DFT results

Within PBEsol ΔSCF on r2SCAN+rVV10 geometries, a surface Ru atom (bonded to O and 9 Ru, and to Ru of the adsorbate; 1.1 Å below the adsorbate-free surface's top heavy atom; one of 2 alike) beside intact adsorbed (benzene)(1,3-cyclohexadiene)ruthenium on Ru(0001)-(2×2) with 0.25 ML of O in hcp sites (coverage 0.99 per nm²) (remark: its lab check passed, but had no case like this; partly dissociated, with a bond stretched by over 18%; at best metastable, as a reacted form is lower) is found to have a Ru 3d5/2 core-level binding energy relative to E_F (calibrated against one experimental peak) of 280.06 eV and a binding energy offset of the ruthenium 3d5/2 photoemission peak from the substrate's own peak of 0.07 eV.